DFT results

Compound  Symmetry  System  Functional  Result  experiment
YPtAuAg  I-4m2  -  DFT-PBEsol  min. optical phonon freq. at Γ (imag. as negative) 93.97 cm⁻¹  -
monoclinic HfS2  #14  -  r2SCAN+D3(BJ)-ATM  min. optical phonon freq. at Γ (imag. as negative) 75.87 cm⁻¹; average high-frequency dielectric constant 9.567; directionally averaged long-wavelength refractive index 3.093  HfS2 (P-3m1): electronic permittivity = 6.2 (in the basal plane, infrared reflectivity), refractive index = 2.49
monoclinic PbGe2Te3  #8  -  DFT-PBEsol  min. optical phonon freq. at Γ (imag. as negative) 38.16 cm⁻¹  -
LiTaF6  C2/m  -  PET-MAD-S 1.6 (machine-learned potential)  min. optical phonon freq. at Γ (imag. as negative) -36.12 cm⁻¹  -
coesite (SiO2)  -  -1.2% biaxial strain in the (100) plane  DFT (r2SCAN)  min. optical phonon freq. at Γ (imag. as negative) 75.87 cm⁻¹; average high-frequency dielectric constant 2.555; directionally averaged long-wavelength refractive index 1.599  unstrained SiO2 (amorphous): electronic permittivity = 2.25; unstrained SiO2 (coesite, C2/c): refractive index = 1.595 (at 589 nm, mean index, natural mineral)
tetragonal Zn2Cu2La  #139  -  BEEF-vdW  min. optical phonon freq. at Γ (imag. as negative) 85.08 cm⁻¹  -
cubic AlFeMnW  #216  +2% biaxial strain in the (001) plane  SevenNet-0 (machine-learned potential)  min. optical phonon freq. at Γ (imag. as negative) 143.2 cm⁻¹  -
hexagonal SnTi  #194  -  HISS  min. optical phonon freq. at Γ (imag. as negative) 126.8 cm⁻¹  -